compound	space group	functional	density of electronic states g(E) within roughly 0.2 eV on either side of the Fermi level [states/eV per atom]
cubic Cu4ZrMg	F-43m, cubic	r2SCAN+rVV10	0.400
MoGaO4	Cmmm	r2SCAN+rVV10	0.206